{"formula": "Gd3Sc3Pd2Pt", "sg": "P-62m", "xc": "r²SCAN", "highest magnetic moment on any atom [μB]": 7.20, "saturation magnetization [T]": 1.35, "abs(P(EF)) [%]": 35, "energetic preference for ferromagnetism over the lowest-lying alternative ordering [meV per magnetic atom]": 24}
{"formula": "Ca5Si2N6", "sg": "C2/c", "xc": "r²SCAN", "net spin moment [Bohr magnetons per atom]": 0.00}